Simulation summary

InAuI<sub>4</sub> (C2/m), P = 1 GPa by PBE+D3(BJ) -> volume 33 Å³ per atom
FeSi-type RuSi by PET-OMat-S (machine-learned potential) -> lowest optical phonon at the zone centre (negative if imaginary) 131.5 cm⁻¹
Cd2HfGeO6 (R3), at 4 GPa by hybrid DFT (HSE06) -> theoretical band gap 3.9 eV
Ni<sub>2</sub>Co<sub>2</sub>SiGe (P-6m2) by DFT (PBEsol) -> volume 11 Å³ per atom